Compound; Case; Functional; Remark; Result
perovskite SrTiO3 with 1 substitutional Sc_Ti and 1 interstitial H in 8 formula units; minimum-energy configuration among those sampled, fully optimized, P1 symmetry, a ≤ b ≤ c in pseudocubic notation; DFT (LDA); "the same calculation in r2SCAN+rVV10 missed its lab check; the cell is polar, so this may be a frozen ferroelectric's response; omits the quantum motion that keeps real SrTiO3 non-polar"; a-axis soft-mode contribution normalized to the a-axis ionic dielectric constant 0.23
Gd-substituted rutile TiO2 (12-f.u. supercell, 2 Gd_Ti, 1 oxygen vacancy); most stable configuration found, cell and ions fully relaxed, P1 symmetry, ideal rutile axes (a ≤ b); DFT (LDA); "the same calculation in r2SCAN+rVV10 missed its lab check; the rutile cell is partly reconstructed; the rutile cell can't hold a distortion that may lower it; the cell is polar, so this may be a frozen ferroelectric's response; undoped rutile TiO2 comes out much too soft"; a-axis soft-mode contribution normalized to the a-axis ionic dielectric constant 0.07
anatase cell of 16 TiO2 units with aluminum replacing 1 of the titanium atoms and 1 H in the interstices; stress-free P1 structure, lowest-energy arrangement identified, parent anatase axes, a ≤ b; r2SCAN+rVV10; this method missed its lab check; a-axis soft-mode contribution normalized to the a-axis ionic dielectric constant 0.10
rutile-phase TiO2; 0% biaxially strained (111) layer, P42/mnm symmetry, axes in the ideal rutile setting, a ≤ b; DFT (LDA); "the same calculation in r2SCAN+rVV10 missed its lab check; r2SCAN+rVV10 missed a lab check of how strain shifts anatase's soft mode; undoped rutile TiO2 comes out much too soft"; "a-axis soft-mode contribution normalized to the a-axis ionic dielectric constant 0.97; proportion of the ionic dielectric response along b arising from the soft phonon 0.97"